Mn4Co3Rh in I4/mmm, tetragonal was studied in r²SCAN, where its C_abs/V of a small sphere in water (400–700 nm) equals 9.6 μm²/μm³ and its C_abs/V of a small sphere in water (700–1350 nm) equals 8.1 μm²/μm³.
Within r²SCAN, Ti4CN3 in P2/c is found to have a C_abs/V of a small sphere in water (400–700 nm) of 28 μm²/μm³ and a C_abs/V of a small sphere in water (700–1350 nm) of 4.3 μm²/μm³.